First-principles data

r²SCAN predicts that N in place of Ge or Si at the interface of Si0.5Ge0.5 on Ge(001) (1.55×10¹⁴ per cm²) (remark: another sort of site lies lower; the alloy is an ordered stand-in) has a segregation energy (from the interior of Ge) of -0.50 eV.

r²SCAN+rVV10 with HSE06 band edges predicts that I41/amd In2S3(001) on Pm-3m CsPbCl3(100) has a valence offset (film less substrate) of -0.93 eV.

r²SCAN gives Ir2Si on Si(001), with segregated Sr an interface energy of -0.21 J/m².

r²SCAN+rVV10 with dielectric-dependent hybrid r²SCAN band edges predicts that the InGaAs2(112) [zincblende (110)]/AlInP2(112) [zincblende (110)] heterojunction (remark: not checked against measurements) has a valence offset (film less substrate) of 0.82 eV and a conduction offset (film less substrate) of -0.96 eV.

r²SCAN with HSE06 band edges gives the Rh2Ge–BAs(001) interface (remark: this method failed a lab check: a barrier's change between two contacts on one III–V crystal; this method failed a lab check: a barrier's change between two nitrides or other such compounds on Si or Ge) an electron barrier of 1.53 eV and a hole barrier of 0.23 eV.

HSE06 + SOC gives Si0.5Ge0.5/Si0.375Ge0.625 on Si0.5Ge0.5(110) an electron barrier from the first layer into the second of 0.048 eV, a hole barrier from the first layer into the second of -0.138 eV, a calculated first layer's gap of 0.991 eV and a calculated second layer's gap of 0.902 eV.

r²SCAN+rVV10 with HSE06 band edges predicts that monolayer SnSe contacted by Ru(10-11) (remark: the sheet didn't stay whole; this method failed a lab check: a barrier's change between two contacts, against spectra) has an electron barrier of 0.608 eV and a hole barrier of 0.937 eV.

r²SCAN+rVV10 with HSE06 band edges gives the rhombohedral Al2O3(01-12)/HfO2(001) [Pbca] heterojunction a valence offset (film less substrate) of -0.28 eV and a conduction offset (film less substrate) of 1.90 eV.

r²SCAN+rVV10 predicts that the Pt(001)/scheelite-structured PbWO4(001) interface (remark: this method failed a lab check: a work of adhesion's change between two substrates) has a work of separation of 0.84 J/m², a work of adhesion (at most twice the metal's surface energy) of 0.84 J/m² and a contact angle of 132 degrees.

r²SCAN gives largely disordered AgAl on amorphous HfO2 with 7 O/nm² between them (remark: a learned potential made the glass; this method failed its lab check) an effective work function of 3.802 eV.

r²SCAN gives a BiSi electrode on HfO2 (remark: a learned potential made the glass; this method failed a lab check: effective work function on HfO₂) an effective work function of 4.189 eV.

r²SCAN+rVV10 predicts that the InGaP2(001) [zincblende (100)]/GaAs(100) heterojunction, coincidence cell 2 (remark: not checked against measurements) has a valence offset (film less substrate) of -0.31 eV and a conduction offset (film less substrate) of 0.14 eV. Experiment gives the interface of Ga0.5In0.5P with GaAs a valence band offset of 0.262 eV (GaAs's edge is the higher, film, lattice-matched, from band gap difference of 483 meV minus measured conduction band offset, infrared intersubband absorption). Experiment gives the interface of GaAs with Ga0.5In0.5P a conduction band offset of 0.03 eV (Ga0.5In0.5P's edge is the higher, lattice-matched).